First-principles data

1. Fe4Pt5Ag (space group P4/mmm): r²SCAN bulk elastic modulus 201 GPa
2. LaNi9Si4 (space group I4/mcm): r²SCAN bulk elastic modulus 193 GPa
3. Mg3Ag13 (space group P4mm): r²SCAN bulk elastic modulus 92 GPa
4. Co3Zn5 (space group Cmmm): r²SCAN bulk elastic modulus 136 GPa
5. Ba2Cu2F7 (space group P-1): r²SCAN bulk elastic modulus 40 GPa
6. Mg4Pd3In (space group P4/mmm): r²SCAN bulk elastic modulus 85 GPa
7. CeHf7O16 (space group P1): r²SCAN bulk elastic modulus 212 GPa
8. BaAu3Al4 (space group P4/mmm): r²SCAN bulk elastic modulus 75 GPa
9. CaRh2Zn3 (space group P6/mmm): r²SCAN bulk elastic modulus 110 GPa
10. Y2Rh3Si (space group R-3m): r²SCAN bulk elastic modulus 154 GPa
11. Ag2CdSnTe4 (space group I-42m): r2SCAN+rVV10 bulk elastic modulus 44 GPa
12. Pd2AuBi (space group Fm-3m): r²SCAN bulk elastic modulus 132 GPa
13. Pb4TiO6 (space group Cc): r²SCAN bulk elastic modulus 32 GPa
14. Sc4ZrPd5 (space group P4/mmm): r²SCAN bulk elastic modulus 125 GPa
15. La6Pd6P17 (space group I-43m): r²SCAN bulk elastic modulus 100 GPa
16. Sr3LaFe2O8 (space group Amm2): r2SCAN+U bulk elastic modulus 135 GPa
17. Sr3PdGa10O20 (space group C2/m): r²SCAN bulk elastic modulus 109 GPa
18. Ba3Te4O11 (space group P-1): r²SCAN bulk elastic modulus 33 GPa
19. ScCo3B2 (space group P6/mmm): r²SCAN bulk elastic modulus 226 GPa
20. Sc2PtZn (space group Fm-3m): r²SCAN bulk elastic modulus 117 GPa
21. ScNbS4 (space group C2/m): r2SCAN+rVV10 bulk elastic modulus 38 GPa
22. LiTl2PaS4 (space group P2/m): r2SCAN+rVV10 bulk elastic modulus 43 GPa
23. Mg3Pt2Ag (space group P4/mmm): r²SCAN bulk elastic modulus 102 GPa
24. LaPd5Al2 (space group I4/mmm): r²SCAN bulk elastic modulus 131 GPa